First-principles data

Task: estimate the DD-RSH-CAM result for Ga₂MgGeN₄ (I4̄2m, no. 121) (at the lattice parameters of MgAl₂GeN₄).
Answer: calculated smallest direct gap 4.337 eV

Q: What does r²SCAN+rVV10 give for AgCuBeGeS₄ (I4̄, no. 82)?
A: The calculated smallest direct gap is 0.874 eV.

Q: What does evGW@r²SCAN give for RbC2N2Br (C2/m) (-0.75% biaxial strain in the (001) plane)?
A: The calculated smallest direct gap is 9.338 eV.

Task: estimate the RS-DDH result for PbZrO₄ (Cmmm, no. 65) (at the lattice parameters of ZrSnO₄).
Answer: calculated smallest direct gap 3.260 eV

Q: What does HSE06 hybrid DFT give for InCuCl₄ (I4̄, no. 82) (remark: doubtful: it relaxed to a cell whose proportions differ from the given one's by over 8%)?
A: The calculated smallest direct gap is 3.098 eV and the hole mass (harmonic mean over directions) is 6.098 m_e.

Q: What does HSE06 hybrid DFT give for Hg₃S₂Se (Cmc2₁, no. 36)?
A: The calculated smallest direct gap is 0.270 eV.

Q: What does HSE06 hybrid DFT give for Ac₄N₂S₃ (C2/m, no. 12)?
A: The calculated smallest direct gap is 2.345 eV and the hole mass (harmonic mean over directions) is 1.062 m_e.

Q: What does r²SCANh give for CsAgSn2O3 (C2)?
A: The calculated smallest direct gap is 1.985 eV.

Q: What does TASK give for GaAlB2Sb4 (Amm2)?
A: The calculated smallest direct gap is 0.320 eV.

Q: What does HSE06 hybrid DFT give for LuTeCl (P4/nmm, no. 129) (at the lattice parameters of CeTeCl)?
A: The calculated smallest direct gap is 1.632 eV.

Task: estimate the HSE06 hybrid DFT result for cubic SrCl₂ (ε_biax = +1.2% in the (111) plane).
Answer: calculated smallest direct gap 6.780 eV
As measured, unstrained SrCl2 (Fm-3m) has a band gap of 7.5 eV.

Task: estimate the HSE06+D3(BJ) result for W4S3Se5 (P3m1).
Answer: calculated smallest direct gap 1.326 eV